First-principles data

According to r2SCAN, TbMn6Ge6 (space group No. 191) has a mean atomic volume of 14.6 Å³ per atom.